MgZnSe2 in P-4m2, tungsten interstitial defect (W_i), an ordered alloy | r2SCAN+rVV10 with HSE06 band edges (remark: a lower state may be missing) | zero-phonon line for hole capture in charge state +1 1.72 eV | lattice relaxation energy for hole capture by the +1 charge state 0.38 eV | avg. phonon energy (h⁺ capture at q = +1) 23 meV | Huang–Rhys factor S (lower bound, hole capture, q = +1) 16.6 | classical hole capture barrier (q = +1) 1.20 eV | free-to-bound emission linewidth at 300 K (hole capture in charge state +1) 0.34 eV
rhombohedral indium monoselenide, carbon interstitial defect (C_i) | HSE06 (remark: a lower state may be missing; a charge may not be stable; this method missed its lab check) | (+1/0) CTL above the VBM 0.04 eV | (+1/0) CTL below the CBM 1.11 eV